formula  space group  system  method  remark  result
InN  #186  hexagonal wurtzite, tensile loading parallel to [0001], cell otherwise free to deform  HSE06 on r2SCAN geometries  the same calculation in r2SCAN missed its lab check  ideal tensile strength estimated at the r2SCAN peak strain 25.3 GPa
Ru  #194  ordered alloy with Li on 1 of 16 Ru sites, neutral Ru15Li supercell, space group P-6m2, uniaxial tension along [0001], all other stress components relaxed  r²SCAN  not checked against measurements; run without spin, though a magnetic state lies lower at the highest stress; earlier instabilities weren't tested; the pure host has one before its peak  ideal tensile strength (first maximum of the true stress) 31.1 GPa; engineering tensile strain at peak stress 15 %; ideal tensile strength change (σ_alloy − σ_host)/σ_host -31.6 %